an isolated pair of neutral Br and Rh atoms, lowest electronic state found, classical scattering by the repulsive part of the potential, by centre-of-mass energy by scalar-relativistic MP2 (remark: not checked against measurements) => momentum-transfer cross section (at 100 eV) 4.47 Å², momentum-transfer cross section (at 300 eV) 2.94 Å², momentum-transfer cross section (at 1000 eV) 1.62 Å², momentum-transfer cross section (at 3000 eV) 0.851 Å²
Mo(110) with one threefold-site O atom per two top-layer Mo atoms (2×1 periodicity), C atom (in C3H9Si; bonded to 3 H and Si; one of 3 alike) of reacted SiMe3(OEt) (split into C3H9Si (on O) and C2H5O (on Mo)), adsorbed at an areal density of 0.89/nm² by r2SCAN ΔSCF on r2SCAN+rVV10 geometries (remark: its lab check passed, but had no case like this; other products may be lower) => core-level C 1s binding energy (from the Fermi level, calibrated to one measured line) 284.14 eV
a-Al₂O₃ on a-In₃GaZn₂O₈, mean line of the regular In atoms inside the amorphous In3GaZn2O8 in a stack by r2SCAN ΔSCF on HSE06 geometries (remark: one small model of the interface) => difference of the In 3d binding energy from that of gaseous InCl3 (the solid's counted from the valence band maximum of amorphous In3GaZn2O8, and the gas's from the vacuum level) -10.31 eV
clean InP(001)-2×4 with mixed dimers, reaction Ga(C2H5)3(g) → Ga(C2H5)2* + C2H5* (dissociative adsorption; Ga(C2H5)2 goes to the P atom and C2H5 to the In atom) at the two atoms of one dimer (bare In and bare P), 2.77 nm² cell by transition-state theory on ωB97M-V//r2SCAN+rVV10 (remark: r2SCAN+rVV10 missed its lab check on barriers; a lower path may exist) => log10 of the rate constant of crossing the barrier in s⁻¹ (from the adsorbed state, 400 °C) 8.6, log10 of the rate constant of crossing the barrier in s⁻¹ (from the adsorbed state, 550 °C) 9.4, log10 of the rate constant of crossing the barrier in s⁻¹ (from the adsorbed state, 700 °C) 9.9
gaseous V(CF3)Cl3, name: trichloro(trifluoromethyl)vanadium by ωB97X-D3(BJ) => lowest Hirshfeld spin population on one Cl atom -0.02, highest Hirshfeld spin population on one Cl atom 0.04
hydroxylated m-ZrO₂(1̄11) with 4.5 bridging OH/nm², HfCl4 adsorbed on a full inhibitor layer of trimethoxy(propyl)silane (bound by Si(nPr)(OMe)3 + H* → SiC5H13O2* + CH4O; 2.3 per nm²), less one molecule per cell,, supercell area of 1.33 nm² by transition-state theory on optB88-vdW//r2SCAN+rVV10 (remark: not checked against measurements; with estimated vibrations) => Arrhenius activation energy of molecular desorption (250 °C) 2.93 eV, log10 of the rate constant of molecular desorption in s⁻¹ (150 °C) -17.6, log10 of the rate constant of molecular desorption in s⁻¹ (250 °C) -10.9, log10 of the rate constant of molecular desorption in s⁻¹ (350 °C) -6.4
amorphous InGaZnO_x (In/Ga/Zn molar ratio 4/1/1), O atom (bonded to 2 In, 1 Ga and 1 Zn; 3.52 Å from the defect) at an O vacancy holding one H (charge -1; as H on metal; the missing O was bonded to 3 In and 1 Zn; nearest metals Ga at 1.7 Å, In at 1.7 Å, In at 2.5 Å, In at 2.9 Å and Zn at 3.2 Å) by DFT-r2SCAN (remark: such values missed their lab check; a learned potential made the glass; metals trap two of the electrons, and in HSE06 such forms are almost never as stable as charge +1) => quadrupole coupling C_Q of ¹⁷O -2.25 MHz, field-gradient asymmetry η 0.11
H-covered Si(001)-2×1 with unrebonded SB steps, reaction Si2H6(g) + H* → Si2H5* + H2(g) (exchange with a surface group; the molecule's Si atom gives one of its own H atoms to the leaving group, and takes the surface's) at a surface Si atom at a step's edge, surface supercell of 4.73 nm² by r2SCAN+rVV10 => zero-point correction to the activation barrier (from the adsorbed state) -0.11 eV, zero-point correction to the transition-state energy (relative to the separated reactants) -0.08 eV, zero-point correction to the adsorption energy before reaction 0.03 eV, zero-point correction to the reaction energy (from the separated reactants to the separated products) -0.10 eV
underdense amorphous InGaZnO₄ of density 5.24 g/cm³, O atom (bonded to 1 In, 2 Ga and 1 Zn; 3.54 Å from the defect) at interstitial H (charge -1; as H on metal; nearest metals Ga at 1.6 Å, In at 2.7 Å, Ga at 2.7 Å, Ga at 2.9 Å and Zn at 2.9 Å) by DFT-r2SCAN (remark: such values missed their lab check; a learned potential made the glass; usually not the lowest form at this charge) => quadrupole coupling C_Q of ¹⁷O -2.71 MHz, field-gradient asymmetry η 0.27
loss of one I atom from adsorbed SiBrI₂ to the surface, forming SiBrI* and I*, on Si-terminated NbSi₂(101̄2) by harmonic transition-state theory on optB88-vdW//rev-vdW-DF2 (remark: the same calculation in rev-vdW-DF2 missed its lab check on barriers) => log10 of the forward rate constant in s⁻¹ (200 °C) 11.7, log10 of the forward rate constant in s⁻¹ (300 °C) 11.9, log10 of the forward rate constant in s⁻¹ (400 °C) 12.0, log10 of the backward rate constant in s⁻¹ (300 °C, per site at unit coverages) 7.9
atomic oxygen overlayer on the ruthenium (101̄1) surface, A = 0.93 nm² by rev-vdW-DF2 (remark: the surface itself rearranges; a forced packing, past saturation) => mean formation energy per adsorbate (16.2 per nm², against O2(g)) -1.99 eV
gaseous GaMeBr, name: bromo(methyl)gallium by ωB97M-V//ωB97X-D3(BJ) => change in the cation's energy on relaxing from the neutral's geometry -1.16 eV, change in the anion's energy on relaxing from the neutral's geometry -0.51 eV
zircon-type ZrSiO₄, zirconium-site vacancy, charge +1, spin 1/2, about C1 symmetry, nucleus: O with 1 Si at 1.60 Å and 2 Zr at 2.15 to 2.30 Å, 2.76 Å from the atom with the most spin by DFT-HSE06 (remark: the state is in doubt) => principal ¹⁷O hyperfine value (smallest in size) 2.98 MHz, principal ¹⁷O hyperfine value (middle in size) 3.13 MHz, principal ¹⁷O hyperfine value (largest in size) -9.81 MHz, core-polarization part of the isotropic ¹⁷O hyperfine coupling 3.33 MHz
Hf(OEt)4 adsorbed on TiN(111), with a full layer of O in the places of the next N, molecular adsorbate, areal density 0.68 nm⁻² by r2SCAN+rVV10 (remark: an idealized termination; at best metastable, as a reacted form is lower in r2SCAN+rVV10; a bond of the surface opens) => shortest bond from adsorbate Hf to surface O 2.51 Å, shortest bond from adsorbate O to surface Ti 1.88 Å, largest change in Hf-O bond length on adsorption 0.239 Å, largest change in C-O bond length on adsorption 0.057 Å, largest change in C-C bond length on adsorption -0.010 Å
Cl at the fcc Rh Σ5 (210)[001] symmetric tilt GB, areal solute density 1/0.81 nm⁻² by DFT-PBEsol (remark: the same calculation in r2SCAN missed its lab check) => segregation energy from a substitutional site in bulk Rh (negative if bound) (most stable site) -1.59 eV
Si-N bond breaking by H2O (aqueous, Si3N4 cluster model Si(OH)₃-NH₂), extra explicit H2O: 4, medium: pure water, mechanism: associative by LC-ωPBE-D3(BJ)/SMD//B3LYP-D4 (remark: this method missed its lab check; ωB97M-V's Si-N barriers are far below those from measured etch rates) => Gibbs energy barrier at 25 °C (largest rise from the reactants or any minimum reached first) 54.1 kJ/mol, log10 of the Eyring rate per bond in s⁻¹ (25 °C, in pure water) 3.3
monoclinic HfO2 (P21/c), C on O's site next to interstitial H, on the O site with 3 Hf neighbours at a mean 2.08 Å, net spin 0 μB at charge +3 and 1 μB at charge +2, in a metastable form at charge +3 by DD-r2SCAN (remark: it has rearranged away from the named sites; one charge is never the lowest (negative U); the carrier changes its orbital on the way; one vibration describes it poorly; from an extrapolated curve; such barriers missed their lab check, and real ones can be far lower) => classical capture barrier from the configuration-coordinate curves (electron capture at charge +3) 0.01 eV, Marcus capture barrier (electron capture at charge +3) 0.04 eV
nickel disilicide, type-B ledge (close-packed, with a triangular microfacet as its riser) on the (111)-oriented surface, fluorite structure, unreconstructed, terrace ending in a whole Si-Ni-Si layer, one layer high, from the vicinal (221) surface with terraces 11.0 Å wide, second lowest-energy edge termination in PBEsol at midway chemical potentials, whose least coordinated atom is Ni with 4 neighbours, with 1 fewer Si atom per period than the crystal and its terraces would have by r2SCAN+rVV10 on rescaled PBEsol geometries (remark: rough, as it depends on the slab's thickness; such dipoles came out smaller than the few measured ones) => step dipole moment per period (positive if it lowers the work function) -0.120 D
layer of H adatoms on the Al-terminated (100) surface of NiAl, A = 1.0 nm² by optB88-vdW//rev-vdW-DF2 (remark: not checked against measurements) => mean formation energy per adsorbate (1.0 per nm², against H2(g)) -0.56 eV, mean formation energy per adsorbate (4.0 per nm², against H2(g)) -0.50 eV, mean formation energy per adsorbate (6.0 per nm², against H2(g)) -0.46 eV, mean formation energy per adsorbate (8.0 per nm², against H2(g)) -0.41 eV, mean formation energy per adsorbate (10.0 per nm², against H2(g)) -0.37 eV, mean formation energy per adsorbate (12.1 per nm², against H2(g)) -0.31 eV
gas-phase reaction GeH3Cl → GeH2 + HCl by ωB97M(2)//PBE0-D3(BJ) (remark: not checked against measurements) => activation enthalpy at 298 K (one step) 235.2 kJ/mol
Sn_Ti at the 180° (100) domain wall in tetragonal BaTiO₃, a and b constrained to SrTiO₃ substrate values, total defect charge q = 0, defect at x, y, z = (0.5, 0.5, 0.5) in the non-polar parent phase cell, one per 65 Å² of wall area by HSE06 on r2SCAN+rVV10 geometries (remark: not checked against measurements; the defect partly reverses its neighbours) => binding energy to the wall (positive if they attract) 0.034 eV, size of its energy difference between the two domains 0.000 eV
reaction CH3C(CH2)CH2* → tmm* + H* on N-terminated ε-TaN(10-11), tmm: trimethylenemethane by harmonic transition-state theory on optB88-vdW//rev-vdW-DF2 (remark: the same calculation in rev-vdW-DF2 missed its lab check on barriers) => log10 of the forward rate constant in s⁻¹ (200 °C) 7.1, log10 of the forward rate constant in s⁻¹ (300 °C) 8.2, log10 of the forward rate constant in s⁻¹ (400 °C) 8.9, log10 of the backward rate constant in s⁻¹ (300 °C, per site at unit coverages) 0.1
acetic acid adsorbed on fluorinated β-Ga2O3(010), with 2.9 terminal F and 8.7 bridging F per nm², molecular adsorbate, areal density 0.73 nm⁻² by RPBE-D3//r2SCAN+rVV10 (remark: not checked against measurements; the surface is metastable, as it has a lower form) => adsorption energy (negative if bound) -1.35 eV
the reaction Ir(CH2CHCH)* → Ir* + CH2CHCH* on Al/Ir-terminated IrAl(110) by rev-vdW-DF2 (remark: this method puts whole depositions too far uphill) => reaction energy (each species adsorbed separately) 0.93 eV